Computed values

According to DFT (PBEsol), Al2In2S5O (No. 5) has a density of 4.303 g/cm³, a mean distance to the nearest neighbour of 2.249 Å, a lattice constant a of 10.73 Å, a lattice constant b of 6.114 Å, a lattice constant c of 6.413 Å and a β of the conventional cell of 122.5 °.

According to PET-OMat-S (machine-learned potential), N substituting for C (site 3 of 6) in TaSi5C6 (P3m1) (1 in 24) has a substitution energy of -1.15 eV.

According to DFT (PBEsol), a neutral vacancy on the aluminum sublattice (V_Al) in Al4NiCoRh2 (No. 123) (32-atom supercell) has a density of states within about 0.4 eV of the Fermi level of 0.401 states/eV per atom and a largest spin moment on one atom of 0.000 μB.

According to DFT (PBE), a substitutional tantalum impurity at the titanium site (Ta_Ti) in Ti2ZrHfSi8 (No. 8) (substitution level 1/4) has a lattice constant a of 7.245 Å, a lattice constant b of 7.256 Å, a lattice constant c of 7.336 Å, a mean distance from the doped site to its 10 nearest neighbours of 2.710 Å and a change in volume per atom of 0.491 %.